DFT results

Formula & Symmetry & Case & Method & Remark & Binding energy of interstitial Br to the vacancy (positive if they attract, without zero-point energy) [eV] & Binding energy of interstitial Br to the vacancy (positive if they attract, with zero-point energy from r2SCAN) [eV] \\
\hline
CoSi & P213 & Br trapped at a vacancy of Co, Br next to 7 Si and 6 Co & PBEsol on rescaled r²SCAN geometries & not checked against measurements; the small cell strains the interstitial, raising its energy & 4.31 & 4.32 \\
Mo$_{3}$Si & Pm-3n, #223 & one Br atom captured by the Si monovacancy, Br in 12-fold Mo coordination & PBEsol on rescaled r²SCAN geometries & not checked against measurements; the small cell strains the interstitial, raising its energy & 8.29 & 8.32 \\
RuSi & Pm-3m, #221 & one Br atom captured by the Ru monovacancy, Br coordinated by 8 Si and 4 Ru & PBEsol on rescaled r²SCAN geometries & not checked against measurements; the small cell strains the interstitial, raising its energy & 5.40 & 5.42 \\
Ti$_{2}$N & P4$_{2}$/mnm, #136 & one Br atom captured by the N monovacancy, Br in 6-fold Ti coordination & r²SCAN+rVV10 on rescaled r²SCAN geometries & not checked against measurements & 1.80 & 1.80 \\